DFT (r2SCAN) gives Si on the Ge site (site 1 of 5) in Ti4GaGe7 [C2] (1 in every 28 substituted) an energy of substitution of -0.08 eV.
DFT (LDA) predicts that a neutral vacant Te site in a sheet of AlGeTe3 (40-atom simulation cell, with respect to the elemental phases) (remark: doubtful: it includes the strain energy of another functional's geometry) has an E_f of 1.07 eV.
DFT (PBEsol) gives Nb5MoSi2 [P-4m2] an E_f of -0.44 eV/atom.
DFT (r2SCAN) gives V3Fe2 [P4/mmm] (remark: doubtful: two programs disagree under PBEsol) a near-EF spin polarization of 20.04 %.
PET-OMat-S (machine-learned potential) gives the neutral H interstitial in FeIr7 [Fm-3m] (Ir-rich limit, 32-atom supercell) an E_f of 0.76 eV.
vdW-DF gives a neutral vacant Cd site in Cd4OF6 [P42/nmc] (44-atom simulation cell, with respect to the elemental phases) (remark: doubtful: it includes the strain energy of another functional's geometry) an E_f of 7.03 eV.
DFT (r2SCAN) predicts that Si on the Sn site (next to 4 Ge) in ordered Sn0.5Ge0.5 [R-3m] (1 in every 16 substituted) has an electronic density of states near the Fermi level (within about 0.4 eV) of 0.108 states/eV per atom.
EAM (force field) predicts that Fe2Co5Pd5 [C2/m] has a Debye temperature ΘD from the average sound velocity of 335.4 K.